{"compound": "Ta2NbGa2(100) slab", "space_group": "P4/mbm, tetragonal", "system": "10.3 Å slab", "method": "hybrid DFT (HSE06)", "work function [eV]": 4.34}
{"compound": "HfTaGaC(11-20) slab", "space_group": "P-3m1, trigonal", "system": "7.9 Å slab", "method": "HSE12s", "work function [eV]": 3.43}